Computed values

[ωB97X-D3(BJ)] gaseous C2H5Cl⁻, doublet, in loosely held pieces, anion of: chloroethane: Hirshfeld charge on the Cl atom = -0.87 e, Hirshfeld spin population on the Cl atom = 0.01
[ωB97X-D3(BJ)] gaseous ClF⁺, doublet, cation of: chlorine monofluoride: Hirshfeld charge on the Cl atom = 0.81 e, Hirshfeld charge on the F atom = 0.18 e, Hirshfeld spin population on the Cl atom = 0.77, Hirshfeld spin population on the F atom = 0.23
[ωB97X-D3(BJ)] gaseous ClOF⁻, doublet, anion of: fluorooxochlorine: Hirshfeld charge on the Cl atom = 0.01 e, Hirshfeld charge on the O atom = -0.34 e, Hirshfeld charge on the F atom = -0.67 e, Hirshfeld spin population on the Cl atom = 0.33, Hirshfeld spin population on the O atom = 0.65, Hirshfeld spin population on the F atom = 0.02
[ωB97X-D3(BJ)] gaseous ClOF, name: fluorooxochlorine: Hirshfeld charge on the Cl atom = 0.40 e, Hirshfeld charge on the O atom = -0.26 e, Hirshfeld charge on the F atom = -0.14 e